| Compound | Symmetry | Case | Functional | Remark | Specific surface energy [J m-2] |
|---|---|---|---|---|---|
| trigonal BaMgBiH | P3m1 | (11-20)-oriented surface, 12.0 Å slab | MS-PBEl | doubtful: it includes the strain energy of another functional's geometry | 0.51 |
| tetragonal Hf2Au3 | P4/nmm | (101)-oriented surface, 10.2 Å slab | r2SCAN+D3(BJ) | - | 2.40 |
| IrBiSe | P213 | (001) surface, 9.4 Å film | HSE06 | - | 1.00 |
| orthorhombic NiPS | Pca2_1 | (110)-oriented surface, 7.7 Å slab | HSE06 | doubtful: it includes the strain energy of another functional's geometry | 0.70 |
| trigonal MgCdZnSe3 | P3m1 | (11-20)-oriented surface, 8.3 Å slab | PET-OMAD-S (machine-learned potential) | - | 0.37 |
| monoclinic Bi2Si2O7 | C2/m | (110)-oriented surface, 5.6 Å slab | r2SCAN | - | 0.73 |
| orthorhombic CaIrGaSn | Cmc2_1 | (110)-oriented surface, 11.8 Å slab | PET-OMAD-S (machine-learned potential) | - | 1.17 |
| trigonal BaSrPd2P2 | P-3m1 | (11-20)-oriented surface, 4.1 Å slab | PBEsol | - | 0.93 |
| trigonal Fe2Co | P-3m1 | (10-10)-oriented surface, 3.4 Å slab | PBEsol | - | 2.94 |
| hexagonal GaAl2C | P6_3/mmc | (10-10)-oriented surface, 13.2 Å slab | LDA | doubtful: it includes the strain energy of another functional's geometry | 1.51 |
| YScAsTe | R3m | (11-20) surface, 8.0 Å film | r2SCAN+D3(BJ)-ATM | - | 1.23 |
| monoclinic Sr2Ag2ZrS5 | C2/m | (010)-oriented surface, 7.7 Å slab | PET-MAD-S 1.6 (machine-learned potential) | - | 0.64 |
| monoclinic Rh4NiZn | C2/m | (010)-oriented surface, 7.9 Å slab | r2SCAN+rVV10 | - | 2.95 |
| Y5SnS4 | I4/m | (110) surface, 12.5 Å film | MACE-MPA-0 (machine-learned potential) | - | 0.82 |
| tetragonal Sc2PdSi2 | P4/mbm | (100)-oriented surface, 6.3 Å slab | r2SCAN+D3(BJ) | - | 2.00 |
| tetragonal Li2RaSiS4 | I-42m | (100)-oriented surface, 16.5 Å slab | PET-MAD-S 1.6 (machine-learned potential) | - | 0.49 |